DFT results

[DD-PBE0 on HSE06 geometries] wurtzite ZnO in P63mc, S on O's site next to a vacancy of Zn, charge -1, spin 1/2, about Cs symmetry, nucleus: Zn with 3 O at 1.94 to 1.96 Å and 1 S at 2.31 Å, 2.31 Å from the atom with the most spin (remark: this charge is never the stable one): zinc-67 nuclear quadrupole coupling constant (NQCC) = 14.3 MHz, Voronoi atomic spin population ρ = 0.022 electrons